Calculated properties

When an O atom (bonded to 2 In and 1 Ga at 1.82 to 2.20 Å) in a-InGaZnO4 (cooling rate 270 K/ps) (melt-quench model no. 4, without defects) is calculated with r2SCAN meta-GGA (remark: such values missed their lab check; a learned potential made the glass; the sign means little, as η is near 1), the ¹⁷O C_Q is 5.02 MHz and the quadrupolar asymmetry parameter η_Q is 0.92.